[HSE06 hybrid DFT] zircon (ZrSiO4), H–Al defect pair (H(i)–Al(Si)), charge +1, spin 1/2, about C1 symmetry, nucleus: O with 1 Si at 1.63 Å and 2 Zr at 2.12 to 2.33 Å, 2.85 Å from the atom with the most spin: principal component of A(¹⁷O) with the smallest absolute value = 0.26 MHz, ¹⁷O A-tensor eigenvalue of intermediate magnitude = 0.38 MHz, largest-magnitude principal value of the ¹⁷O hyperfine tensor = -12.6 MHz, core contribution to the ¹⁷O Fermi contact term = 3.34 MHz
[HSE06 hybrid DFT] monoclinic gallium oxide, Pd at the Ga position (Pd(Ga)), charge 0, spin 1/2, on the Ga site with 6 O at a mean 2.00 Å, about C1 symmetry, nucleus: O with 2 Ga at 1.81 to 1.89 Å and 1 Pd at 2.17 Å, 2.17 Å from the atom with the most spin: principal component of A(¹⁷O) with the smallest absolute value = -64.2 MHz, ¹⁷O A-tensor eigenvalue of intermediate magnitude = -64.2 MHz, largest-magnitude principal value of the ¹⁷O hyperfine tensor = -143 MHz, core contribution to the ¹⁷O Fermi contact term = 21.4 MHz
[HSE06 hybrid DFT] sinoite (disilicon dinitride oxide), O–Al defect pair (O(N)–Al(Si)), charge -1, spin 1/2, about C1 symmetry, nucleus: O with 2 Si at 1.62 to 1.63 Å, 1.62 Å from the atom with the most spin (remark: this charge is never the stable one): principal component of A(¹⁷O) with the smallest absolute value = -24.6 MHz, ¹⁷O A-tensor eigenvalue of intermediate magnitude = -25.8 MHz, largest-magnitude principal value of the ¹⁷O hyperfine tensor = -67.7 MHz, core contribution to the ¹⁷O Fermi contact term = 10.9 MHz
[HSE06 hybrid DFT] HZO in Pc, monoclinic, La–C defect pair (La(Zr)–C(O)), polar orthorhombic phase, Hf and Zr in alternate (001) planes, charge 0, spin 1/2, on the O site with 1 Hf and 2 Zr at a mean 2.11 Å, about C1 symmetry, nucleus: O with 1 C at 1.44 Å, 2 Hf at 2.28 to 2.37 Å and 2 Zr at 2.37 to 2.38 Å, 1.44 Å from the atom with the most spin: principal component of A(¹⁷O) with the smallest absolute value = 4.03 MHz, ¹⁷O A-tensor eigenvalue of intermediate magnitude = 5.90 MHz, largest-magnitude principal value of the ¹⁷O hyperfine tensor = -41.0 MHz, core contribution to the ¹⁷O Fermi contact term = 11.8 MHz
[HSE06 hybrid DFT] zinc oxide, In–Cu defect pair (In(Zn)–Cu(Zn)), charge +1, spin 1/2, about C1 symmetry, nucleus: O with 1 Cu at 1.91 Å and 3 Zn at 1.96 to 1.99 Å, 1.91 Å from the atom with the most spin: principal component of A(¹⁷O) with the smallest absolute value = -2.35 MHz, ¹⁷O A-tensor eigenvalue of intermediate magnitude = -3.08 MHz, largest-magnitude principal value of the ¹⁷O hyperfine tensor = -30.8 MHz, core contribution to the ¹⁷O Fermi contact term = 7.17 MHz
[HSE06 hybrid DFT] monoclinic zirconia in P21/c, monoclinic, Ta–Ga defect pair (Ta(Zr)–Ga(Zr)), charge -1, spin 1/2, about C1 symmetry, nucleus: O with 1 Ta at 2.03 Å and 2 Zr at 2.09 to 2.12 Å, 2.03 Å from the atom with the most spin: principal component of A(¹⁷O) with the smallest absolute value = -4.28 MHz, ¹⁷O A-tensor eigenvalue of intermediate magnitude = 7.47 MHz, largest-magnitude principal value of the ¹⁷O hyperfine tensor = 8.09 MHz, core contribution to the ¹⁷O Fermi contact term = 1.04 MHz
[HSE06 hybrid DFT] HfO2 in Pca21, Ti on Hf's site next to interstitial O, charge -1, spin 1/2, about C1 symmetry, nucleus: O with 1 Ti at 1.92 Å, 1 O at 2.02 Å and 2 Hf at 2.08 to 2.39 Å, part of the defect, 2.02 Å from the atom with the most spin (remark: this charge is never the stable one; the electron may be partly the host's own): principal component of A(¹⁷O) with the smallest absolute value = -18.4 MHz, ¹⁷O A-tensor eigenvalue of intermediate magnitude = -19.5 MHz, largest-magnitude principal value of the ¹⁷O hyperfine tensor = -206 MHz, core contribution to the ¹⁷O Fermi contact term = 54.4 MHz
[HSE06 hybrid DFT] hexagonal lanthanum oxide, Al–Al defect pair (Al(La)–Al(La)), charge +1, spin 1/2, about C1 symmetry, nucleus: O with 1 Al at 1.77 Å and 3 La at 2.53 to 2.66 Å, 3.04 Å from the atom with the most spin, mean of 2 alike: principal component of A(¹⁷O) with the smallest absolute value = 1.47 MHz, ¹⁷O A-tensor eigenvalue of intermediate magnitude = 1.68 MHz, largest-magnitude principal value of the ¹⁷O hyperfine tensor = -13.5 MHz, core contribution to the ¹⁷O Fermi contact term = 4.09 MHz
[HSE06 hybrid DFT] α-alumina, Ca–C defect pair (Ca(Al)–C(Al)), charge -3, spin 1/2, about C1 symmetry, nucleus: O with 4 Al at 1.85 to 1.99 Å, 2.39 Å from the atom with the most spin: principal component of A(¹⁷O) with the smallest absolute value = -16.1 MHz, ¹⁷O A-tensor eigenvalue of intermediate magnitude = -16.4 MHz, largest-magnitude principal value of the ¹⁷O hyperfine tensor = -31.8 MHz, core contribution to the ¹⁷O Fermi contact term = 3.70 MHz
[HSE06 hybrid DFT] magnesium oxide, Ti–Na defect pair (Ti(Mg)–Na(Mg)), charge -1, spin 1, about C2v symmetry, nucleus: O with 4 Mg at 2.01 to 2.10 Å, 1 Ti at 2.13 Å and 1 Na at 2.23 Å, 2.13 Å from the atom with the most spin, mean of 2 alike: principal component of A(¹⁷O) with the smallest absolute value = -2.55 MHz, ¹⁷O A-tensor eigenvalue of intermediate magnitude = 3.25 MHz, largest-magnitude principal value of the ¹⁷O hyperfine tensor = 4.10 MHz, core contribution to the ¹⁷O Fermi contact term = 0.57 MHz
[HSE06 hybrid DFT] rutile GeO2 in P42/mnm, Sc on Ge's site, charge 0, spin 1/2, about Cs symmetry, nucleus: O with 3 Ge at 1.89 to 1.91 Å, 2.61 Å from the atom with the most spin, mean of 2 alike: principal component of A(¹⁷O) with the smallest absolute value = 1.39 MHz, ¹⁷O A-tensor eigenvalue of intermediate magnitude = 1.76 MHz, largest-magnitude principal value of the ¹⁷O hyperfine tensor = -19.7 MHz, core contribution to the ¹⁷O Fermi contact term = 5.62 MHz
[HSE06 hybrid DFT] HfSiO4 in I41/amd, Al on Si's site next to N on O's site, charge +1, spin 1/2, about C1 symmetry, nucleus: O with 1 N at 1.43 Å, 1 Si at 1.75 Å and 2 Hf at 2.42 to 2.43 Å, 1.43 Å from the atom with the most spin (remark: this charge is never the stable one): principal component of A(¹⁷O) with the smallest absolute value = -2.13 MHz, ¹⁷O A-tensor eigenvalue of intermediate magnitude = 2.52 MHz, largest-magnitude principal value of the ¹⁷O hyperfine tensor = -34.2 MHz, core contribution to the ¹⁷O Fermi contact term = 5.84 MHz
[HSE06 hybrid DFT] rutile tin dioxide, In–In defect pair (In(Sn)–In(Sn)), charge +1, spin 3/2, about C1 symmetry, nucleus: O with 1 Sn at 2.13 Å and 2 In at 2.22 to 2.29 Å, with the most spin (remark: a lower, rearranged state exists; a state with opposed spins is lower; the ground state is unsure): principal component of A(¹⁷O) with the smallest absolute value = 27.0 MHz, ¹⁷O A-tensor eigenvalue of intermediate magnitude = 28.1 MHz, largest-magnitude principal value of the ¹⁷O hyperfine tensor = -105 MHz, core contribution to the ¹⁷O Fermi contact term = 38.6 MHz
[HSE06 hybrid DFT] zinc-blende GaP in F-43m, O on P's site next to Si on Ga's site, charge -1, spin 1/2, about C1 symmetry, nucleus: O with 1 Si at 1.60 Å and 1 Ga at 1.94 Å, part of the defect, 2.87 Å from the atom with the most spin (remark: this charge is never the stable one; rough, as it's sensitive to the k-mesh): principal component of A(¹⁷O) with the smallest absolute value = -4.51 MHz, ¹⁷O A-tensor eigenvalue of intermediate magnitude = -5.61 MHz, largest-magnitude principal value of the ¹⁷O hyperfine tensor = -14.2 MHz, core contribution to the ¹⁷O Fermi contact term = 2.74 MHz
[HSE06 hybrid DFT] beta-silicon nitride in P63/m, hexagonal, O–Mg defect pair (O(i)–Mg(Si)), charge -1, spin 1/2, about Cs symmetry, nucleus: O with 1 N at 1.34 Å and 1 Mg at 2.25 Å, part of the defect and with the most spin: principal component of A(¹⁷O) with the smallest absolute value = 61.3 MHz, ¹⁷O A-tensor eigenvalue of intermediate magnitude = 62.9 MHz, largest-magnitude principal value of the ¹⁷O hyperfine tensor = -245 MHz, core contribution to the ¹⁷O Fermi contact term = 85.5 MHz
[HSE06 hybrid DFT] bixbyite In2O3 in Ia-3, Co on In's site, charge -1, spin 3/2, on the In site with 6 O at a mean 2.19 Å, about C2 symmetry, nucleus: O with 3 In at 2.11 to 2.19 Å and 1 Co at 2.21 Å, 2.21 Å from the atom with the most spin, mean of 2 alike: principal component of A(¹⁷O) with the smallest absolute value = -8.22 MHz, ¹⁷O A-tensor eigenvalue of intermediate magnitude = -8.88 MHz, largest-magnitude principal value of the ¹⁷O hyperfine tensor = -14.9 MHz, core contribution to the ¹⁷O Fermi contact term = 1.26 MHz
[HSE06 hybrid DFT] gallium nitride, O–Li defect pair (O(N)–Li(Ga)), charge +1, spin 1, about C1 symmetry, nucleus: O with 1 Li at 1.91 Å and 3 Ga at 1.95 to 1.98 Å, part of the defect, 3.45 Å from the atom with the most spin: principal component of A(¹⁷O) with the smallest absolute value = 0.08 MHz, ¹⁷O A-tensor eigenvalue of intermediate magnitude = 0.62 MHz, largest-magnitude principal value of the ¹⁷O hyperfine tensor = -0.97 MHz, core contribution to the ¹⁷O Fermi contact term = 0.49 MHz